DFT results

We ran r2SCAN on a substitutional Ni impurity at the Cr site (site 1 of 2) in MoCrC2 (P-3m1) (1 in 8) and found that its electronic density of states near the Fermi level (within about 0.4 eV) is 0.499 states/eV per atom.

We ran v2-sregTM on Mg3Au2In (Pmc21) and found that its electronic density of states near the Fermi level (within about 0.4 eV) is 0.297 states/eV per atom.

We ran MS-B86bl on a substitutional Ga impurity at the B site in Sc2Rh5CuB2 (P4/mbm) (1 in 8) and found that its electronic density of states near the Fermi level (within about 0.4 eV) is 0.496 states/eV per atom.

We ran PBEsol on a substitutional Zn impurity at the Au site in YAu2 (I4/mmm) (1 in 18) and found that its electronic density of states near the Fermi level (within about 0.4 eV) is 0.359 states/eV per atom.

We ran OFR2 on a substitutional Si impurity at the Al site (site 2 of 4) in Hf3NbAl8 (Cm) (1 in 24) and found that its electronic density of states near the Fermi level (within about 0.4 eV) is 0.445 states/eV per atom.

When a substitutional Sn impurity at the Al site (site 3 of 6) in RuCu3Al6 (P3m1) (1 in 24) is calculated with HSE06, the electronic density of states near the Fermi level (within about 0.4 eV) is 0.168 states/eV per atom.

We ran PBEsol on substitutional Pd in fcc Ru (1 in 27) and found that its electronic density of states near the Fermi level (within about 0.4 eV) is 1.017 states/eV per atom.

We ran MS1 on Hf3Zr3In (P63/m) and found that its electronic density of states near the Fermi level (within about 0.4 eV) is 1.005 states/eV per atom.

We ran r2SCAN+SOC on a substitutional Sr impurity at the Ba site in Ba2LaPd4Sn3 (C222) (1 in 6) and found that its electronic density of states near the Fermi level (within about 0.4 eV) is 0.568 states/eV per atom.

When a neutral Pd self-interstitial in Y3PdZn3Si2 (P31m) (27-atom cell) is calculated with mBEEF, the electronic density of states near the Fermi level (within about 0.4 eV) is 0.387 states/eV per atom.

We ran PBEsol on a substitutional Mg impurity at the Sn site in Mn3GeSn2 (P6/mmm) (1 in 12) and found that its electronic density of states near the Fermi level (within about 0.4 eV) is 0.803 states/eV per atom, its spin polarisation near the Fermi level is 2.42 % and its largest atomic spin magnetic moment is 2.342 μB.

We ran optPBE-vdW on a neutral Mo vacancy (next to 4 Mo and 4 V) in V2Mo3 (R-3m) (35-atom cell) and found that its electronic density of states near the Fermi level (within about 0.4 eV) is 0.798 states/eV per atom.

We ran HSE06 on a neutral Si self-interstitial in Y4SiSbTe2 (P2/m) (32-atom cell) and found that its electronic density of states near the Fermi level (within about 0.4 eV) is 0.276 states/eV per atom.

We ran r2SCAN on a substitutional In impurity at the Al site (site 1 of 3) in Ni4AuAl3 (P4/mmm) (1 in 12) and found that its electronic density of states near the Fermi level (within about 0.4 eV) is 0.475 states/eV per atom.

When Mg substituting for Ca (15-fold site) in Ca2Ni12P7 (P-6) (1 in 4) is calculated with PBEsol, the electronic density of states near the Fermi level (within about 0.4 eV) is 0.539 states/eV per atom.

We ran HSE06 on S substituting for Se in CaLaSe2 (I41/amd) (1 in 16) and found that its electronic density of states near the Fermi level (within about 0.4 eV) is 0.308 states/eV per atom.

When UFe8Al4 (C2/m) is calculated with LDA (remark: doubtful), the electronic density of states near the Fermi level (within about 0.4 eV) is 1.219 states/eV per atom, the spin polarisation near the Fermi level is -16.17 % and the largest atomic spin magnetic moment is 1.613 μB.

We ran r2SCAN on NiPd4Ag3 (Fmmm) and found that its electronic density of states near the Fermi level (within about 0.4 eV) is 0.664 states/eV per atom, its spin polarisation near the Fermi level is -34.53 % and its largest atomic spin magnetic moment is 0.966 μB.

We ran PBEsol on Zr4NbN5 (R-3m) and found that its electronic density of states near the Fermi level (within about 0.4 eV) is 0.335 states/eV per atom.

When Sb substituting for Zr in 1T-ZrTe2 (P-3m1) (1 in 9) is calculated with optB88-vdW, the electronic density of states near the Fermi level (within about 0.4 eV) is 0.299 states/eV per atom.

When Zr5NbC5 (C2/m) is calculated with r2SCAN+SOC, the electronic density of states near the Fermi level (within about 0.4 eV) is 0.314 states/eV per atom.

We ran r2SCAN on Pd6NiAu2Sn6 (P3m1) and found that its electronic density of states near the Fermi level (within about 0.4 eV) is 0.373 states/eV per atom.

When a substitutional Pd impurity at the Pt site in Nb2Mn3Pt (R-3m) (1 in 4) is calculated with HSE06 (remark: doubtful: the cell isn't fully relaxed), the electronic density of states near the Fermi level (within about 0.4 eV) is 0.554 states/eV per atom.

When RuO2 (P42/mnm) is calculated with r2SCAN, the electronic density of states near the Fermi level (within about 0.4 eV) is 0.596 states/eV per atom.

We ran PBEsol on Ge10Si5C (Pm) and found that its electronic density of states near the Fermi level (within about 0.4 eV) is 0.102 states/eV per atom.

We ran PBEsol on Zn substituting for Mn in Mn2IrN (P-6m2) (1 in 18) (remark: doubtful) and found that its electronic density of states near the Fermi level (within about 0.4 eV) is 0.942 states/eV per atom, its spin polarisation near the Fermi level is 1.37 %, its total spin magnetic moment of the cell is 4.66 μB and its largest atomic spin magnetic moment is 0.887 μB.

We ran r2SCAN on neutral H at an interstitial site in Zr5SnSb2 (C2/c) (32-atom cell) and found that its electronic density of states near the Fermi level (within about 0.4 eV) is 0.694 states/eV per atom.

When a substitutional Cd impurity at the In site (site 1 of 3) in In3Ga3P2Sb4 (Cm) (1 in 9) is calculated with PBEsol, the electronic density of states near the Fermi level (within about 0.4 eV) is 0.157 states/eV per atom.

When a neutral Cu vacancy in La2Cu3Si (P63/mmc) (36-atom cell) is calculated with SOGGA, the electronic density of states near the Fermi level (within about 0.4 eV) is 0.472 states/eV per atom.

When NbVN2 (P-6m2) is calculated with r2SCAN+D3(BJ)-ATM, the electronic density of states near the Fermi level (within about 0.4 eV) is 0.313 states/eV per atom.

We ran r2SCAN on quadruple perovskite YCr4Cu3O12 (remark: doubtful) and found that its electronic density of states near the Fermi level (within about 0.4 eV) is 0.357 states/eV per atom, its spin polarisation near the Fermi level is 59.38 % and its largest atomic spin magnetic moment is 1.977 μB.

We ran HSE06 on Pb substituting for Mg in Mg2Rh2Al (P4/mbm) (1 in 12) and found that its electronic density of states near the Fermi level (within about 0.4 eV) is 0.235 states/eV per atom.